Computed values

Q: What does DD-RSH-CAM give for Be at the Mg position in magnesium zinc selenide (MgZn$_3$Se$_4$) (P$\bar{4}$3m, #215) (chemically ordered alloy) (remark: a charge may not be stable; a further charge may be stable)?
A: The highest stable charge is 2 e and the lowest stable charge is 0.00 e.

Task: estimate the DFT-HSE06 result for Si at an interstitial site in gallium aluminum phosphide (Ga$_3$AlP$_4$) (P$\bar{4}$3m, #215) (chemically ordered alloy) (remark: a lower state may be missing; the guest may have taken a host atom's site; this method missed its lab check).
Answer: highest stable charge 4 e

Task: estimate the r²SCAN+rVV10 with HSE06 band edges result for Re at the Ge position in Ge4 S1 Se3 (P$\bar{1}$, #2) (ordered alloy, Wyckoff position 2i with 1 S and 2 Se neighbors at an average distance of 2.53 Å).
Answer: highest stable charge 1 e and lowest stable charge -1 e